We ran LAK on r2SCAN geometries on an O atom (neighbours Ga at 1.86 Å (which has 4 O), Ga at 1.89 Å (3 O), Ga at 1.90 Å (5 O); 2.91 Å from the defect) at an O vacancy holding one H (charge 0; as H on metal; the missing O was bonded to 3 Ga; nearest metals Ga at 1.7 Å, Ga at 1.8 Å, Ga at 1.9 Å, Ga at 3.3 Å and Ga at 3.3 Å) in amorphous Ga2O3 (remark: not checked against measurements; a learned potential made the glass; this form is never the stable one in HSE06) and found that its ¹⁷O isotropic hyperfine coupling constant is -53.1 MHz, its ¹⁷O hyperfine principal value (smallest in magnitude) is -44.1 MHz, its ¹⁷O hyperfine tensor eigenvalue of second-largest magnitude is -44.3 MHz and its principal ¹⁷O hyperfine coupling constant of largest magnitude is -70.9 MHz.

We ran r2SCAN+rVV10 on In_2 on low-temperature (α) cristobalite SiO2(101), 4.9 F·nm⁻² (lowest-energy structure lying parallel to the surface) and found that its minimum intra-cluster In-In bond length is 3.00 Å, its shortest distance to a surface F atom is 3.10 Å, its net atomic charge summed over the cluster, Bader method is 0.12 e, its net Hirshfeld spin moment of the cluster is 1.8 Bohr magnetons and its cluster–support adhesion energy, E_adh (gas-phase cluster fixed in the adsorbed geometry as reference, positive for binding) is 0.35 eV.

We ran HSE06 on r2SCAN geometries on an H atom (neighbours Zn at 1.63 Å (which has 3 O), Ga at 1.78 Å (5 O); nearest O at 2.55 and 2.57 Å) at interstitial H (charge -1; as H on metal; nearest metals Zn at 1.6 Å, Ga at 1.8 Å, In at 3.0 Å, Zn at 3.5 Å and In at 3.5 Å) in non-crystalline In–Ga–Zn oxide with [In]:[Ga]:[Zn] = 2:1:2 (remark: such values missed their lab check, which had only other elements; a learned potential made the glass; usually not the lowest form at this charge; includes a lasting rearrangement of the glass) and found that its electric quadrupole coupling constant C_Q of the ²H nucleus is 0.075 MHz and its EFG tensor asymmetry is 0.22.

When a N(As)-Si(As) pair in gallium arsenide (charge -1, atom: Si with 4 Ga at 2.37 to 2.42 Å, part of the defect) is calculated with PBEsol ΔSCF on r2SCAN geometries (remark: such values missed their lab check; one k-point can split like atoms by about 0.3 eV; the frozen core may make Si's shifts 10 to 20% too large; less sure, as charge may have moved towards the hole), the Si 2p core-level binding energy shift relative to substitutional Si on the Ga site in charge state +1 is -2.63 eV.

We ran B3LYP-D4/C-PCM on INT2 for Ge–O bond cleavage in Ge(OH)F2-OGe(OH)3 (GeO2 cluster model) by aqueous HF2⁻ (3 further explicit waters, etchant at 1 mol/L, associative path; at this point: adduct) and found that its length of the Ge–O bond to the leaving group is 1.880 Å.

We ran LAK on r2SCAN geometries on an In atom (neighbours O at 2.10, 2.16, 2.17, 2.19 and 2.22 Å; nearest metal Zn at 2.94 Å; 4.79 Å from the defect) at an O vacancy (charge +1; the missing O was bonded to 3 In and 1 Ga; nearest metals In at 1.6 Å, Ga at 2.0 Å, In at 2.5 Å, In at 2.7 Å and Zn at 3.3 Å) in non-crystalline In–Ga–Zn oxide with [In]:[Ga]:[Zn] = 3:2:1 (remark: not checked against measurements; a learned potential made the glass; it may ionize in a larger cell; the isotropic part lacks core polarization; this form is never the stable one in HSE06) and found that its isotropic hyperfine interaction with the indium-115 nucleus is 262 MHz, its smallest-magnitude principal value of the ¹¹⁵In hyperfine tensor is 260 MHz, its intermediate-magnitude principal value of the ¹¹⁵In hyperfine tensor is 262 MHz and its ¹¹⁵In HFCC (largest-magnitude principal component) is 263 MHz.

We ran scalar-relativistic r2SCAN on an isolated Al⁰–Zn⁰ atom pair (lowest state identified, negative values mean the zinc end is negative) and found that its μ(R = 0.5 Å) is 1.66 D, its μ(R = 0.6 Å) is 2.24 D, its μ(R = 0.7 Å) is 0.41 D, its μ(R = 0.8 Å) is -0.13 D, its μ(R = 0.9 Å) is -0.21 D and its μ(R = 1 Å) is -0.23 D.

We ran RPBE on r2SCAN geometries on vacancy-mediated migration of gold in tetragonal tungsten disilicide (space group I4/mmm) (occupying the W lattice site, associated with a missing W atom) (remark: not checked against measurements; may not be converged with the cell's size) and found that its solute–vacancy binding energy (positive = attractive) is 0.41 eV.

We ran LC-ωPBE-D3(BJ)/SMD//B3LYP-D4 on the oxidative reaction of H2O2 with the Ge–H bond of GeH(SiH3)F–H (a molecular model of SiGe) in aqueous medium (3 more waters included explicitly, 1 mol dm⁻³ etchant, oxidation proceeds stepwise) (remark: this method missed its lab check; ωB97M-V's barriers for Ge and SiGe are far above those from measured etch rates) and found that its activation free energy at 25 °C (largest rise from the reactants or any earlier minimum) is 161.4 kJ/mol and its log10 of the per-bond transition state theory rate in s⁻¹ at 25 °C in 1 M etchant is -15.5.

We ran ωB97M-V//r2SCAN+rVV10 on the reaction O-H* + HfCl4 → O-HfCl3* + HCl at a full inhibitor layer of bis(dimethylamino)dimethylsilane (bound by SiMe2(NMe2)2 + H* → SiC4H12N* + C2H7N; 1.8 per nm²) on a-Al2O3 with a surface OH coverage of 7.2 per nm² (surface cell area 1.11 nm²) (remark: not checked against measurements; one patch of a glass that a learned potential made; the separated products may be too high; the slab has a lower form) and found that its reaction energy including product desorption, relative to the separated reactants is -0.50 eV.

When fluorine substituting for oxygen in amorphous indium gallium zinc oxide (In:Ga:Zn = 1:3:2) (EF = E_CBM, chemical potentials from ½F2 and ½O2, O site with bonds of 1.85 Å to Ga, 2.06 and 2.12 Å to In and 2.47 Å to Zn before substitution) is calculated with HSE06 (remark: a learned potential made the glass; not checked against measurements; one site in one model; the ion has left its site, so it's more like an interstitial near a neutral vacancy), the charged-state formation energy (q = -1) is 0.63 eV.

When PCl3 adsorbed on bare monoclinic ZrO2(-111) (coverage 0.75 per nm², intact) is calculated with RPBE-D3//r2SCAN+rVV10 (remark: not checked against measurements; at best metastable, as a reacted form is lower in r2SCAN+rVV10), the E_ads (negative for stable adsorption) is -0.59 eV.

We ran LAK on r2SCAN geometries on an O atom (bonded to 2 In and 2 Ga; 3.49 Å from the defect) at interstitial H (charge -1; as a hydroxyl; nearest metals Ga at 2.5 Å, Ga at 2.5 Å, Ga at 2.5 Å, In at 2.5 Å and Ga at 3.1 Å) in amorphous In-Ga-O with In:Ga = 1:1 (remark: such values missed their lab check; a learned potential made the glass; metals trap two of the electrons, and in HSE06 such forms are almost never as stable as charge +1; includes a lasting rearrangement of the glass) and found that its nuclear quadrupole coupling constant C_Q of ¹⁷O is -2.45 MHz.

When Al(N(CH3)2)2I adsorbed on Al-terminated Al3Ta(110) is calculated with RPBE//rev-vdW-DF2 (remark: the same calculation in rev-vdW-DF2 missed its lab check), the adsorption energy (negative values indicate binding) is -1.57 eV and the formation energy relative to Al(s), CH4(g), NH3(g), HI(g) and H2(g) is 1.73 eV.

We ran DLPNO-CCSD(T)/CBS//B3LYP-D4 plus ωB97M-V/SMD solvation with no outer waters on the aqueous equilibrium [Zn(H2O)6]²⁺ + CHO2⁻ ⇌ [Zn(CHO2)(H2O)5]⁺ + H2O (ligand, in any protonation state: formate) (remark: the same calculation in ωB97M-V/SMD missed its lab check; the method's mean absolute error on like measurements is 9.5 log units) and found that its log stability constant (log₁₀ K) at 25 °C is 6.4.

When (cyclopentadienyl)trimethoxohafnium adsorbed on bare TiN(100) (1.16 nm² cell, gas at 10 Pa) is calculated with transition-state theory on r2SCAN+rVV10 (remark: not checked against measurements; crowded by its periodic images), the log10 of the fractional coverage of physisorbed or chemisorbed intact molecules in equilibrium with the gas at 250 °C, not counting reactions is 0.0.

We ran LDA on wurtzite-type ZnO with cadmium substituted on 25% of the cation sites ((0001) film, -2% biaxial strain, one Zn36Cd12O48 SQS, single-domain) (remark: not checked against measurements; the gap is narrow, which makes responses unsure) and found that its elastic constant C11 is 194 GPa, its elastic constant C12 is 134 GPa, its elastic constant C13 is 128 GPa, its elastic constant C33 is 241 GPa and its elastic constant C44 is 27 GPa.

We ran HSE06 on r2SCAN+rVV10 geometries on anatase TiO2:F (4 F replacing O, 1 Ti vacancy, 16-formula-unit cell) (lowest-energy configuration found, zero stress, space group C2) (remark: not checked against measurements) and found that its calculated electronic band gap is 3.72 eV.

When a C atom (in CH3; bonded to 3 H, and to 3 Co of the surface; one of 2 alike) of reacted InMe3 (split into CH3In (on Co) and 2 × CH3 (on Co)) on pristine cobalt (0001) substrate (1.19 nm⁻² coverage) is calculated with r2SCAN on r2SCAN+rVV10 geometries (remark: other products may be lower), the Bader effective charge of carbon in the ground state is -0.51 e, the QTAIM charge of C in the presence of the core hole, including the hole's charge is -1.23 e and the extra electrons in the adsorbate's Bader volumes with the core hole relative to the ground state (overestimate of charge transfer) is 0.68.

We ran transition-state theory with Eckart tunneling on ωB97M-V//ωB97X-D3(BJ) on the gas-phase reaction HfCpCl3 + Si(OH)(NH2)3 → Hf(OSi(NH2)3)Cl3 + CpH (second reactant: a molecular model of a silanol on nitride; surface modeled: silicon nitride) (remark: not checked against measurements; another of the model's groups binds in the highest saddle, which may lie too low) and found that its log10 of the fraction of collisions leading to reaction at 100 °C (high-pressure limit) is -10.1, its log10 of the fraction of collisions leading to reaction at 200 °C (high-pressure limit) is -9.8, its log10 of the fraction of collisions leading to reaction at 300 °C (high-pressure limit) is -9.5 and its log10 of the fraction of collisions leading to reaction at 400 °C (high-pressure limit) is -9.3.

We ran scalar-relativistic CCSD(T) on an isolated pair of neutral S and Sc atoms (lowest electronic state found, relative to the separate atoms) (remark: not checked against measurements) and found that its two-body interaction energy at 2 Å separation is -4.247 eV.

When the ligand transfer F* + TiCl4 → Cl* + TiFCl3, which hands Cl to a top Hf atom (originally bonded to 5 F and 3 O; already with 1 Cl in place of as many F) on fluorinated monoclinic HfO2(-111), with 18.3 F per nm² (1.31 nm² cell) is calculated with r2SCAN+rVV10 (remark: not checked against measurements; the starting surface has a lower form; the surface is metastable, as it has a lower form), the reactant adsorption energy before reaction (negative means binding) is -0.60 eV and the E(adsorbed products) − E(separated reactants) is -0.25 eV.

We ran r²SCAN on an O atom (neighbours Ga at 1.82 Å (which has 4 O), Zn at 1.88 Å (4 O), Zn at 2.14 Å (4 O), In at 2.26 Å (5 O); 2.81 Å from the defect) at an O vacancy holding two H (charge 0; as two H on metals; the missing O was bonded to 2 In and 1 Ga; nearest metals Ga at 1.8 Å, In at 2.3 Å, Zn at 2.8 Å, In at 2.9 Å and Zn at 3.5 Å) in a-InGaZnO4 obtained at a quenching rate of 270 K ps⁻¹ (remark: such values missed their lab check; a learned potential made the glass; includes a lasting rearrangement of the glass; the sign means little, as η is near 1) and found that its nuclear quadrupole coupling constant C_Q of ¹⁷O is 2.87 MHz and its EFG tensor asymmetry is 0.97.

When tetragonal vanadium trialuminide (space group I4/mmm) (tetragonal D0_22, V excess of 0.2 at.%) is calculated with r2SCAN + transition-state theory with r2SCAN vibrations (remark: this method missed its lab check on diffusion in compounds; uses lower magnetic states in which it wasn't relaxed; a lower path may exist), the diffusion activation energy Q of V in the c direction at 300 °C (net atomic transport, not tracer) is 2.74 eV, the lg D of V parallel to c at 100 °C, mass-transport diffusivity rather than tracer diffusivity, D in cm² s⁻¹ is -40.3, the lg D of V parallel to c at 300 °C, mass-transport diffusivity rather than tracer diffusivity, D in cm² s⁻¹ is -27.4, the lg D of V parallel to c at 400 °C, mass-transport diffusivity rather than tracer diffusivity, D in cm² s⁻¹ is -23.8, the frequency factor D0 for net transport of vanadium along c, as distinct from tracer diffusion is 0.0005 cm²/s and the activation volume ΔV* of the net-transport diffusion coefficient of V along c (not the tracer coefficient) is 1.05 atomic volumes.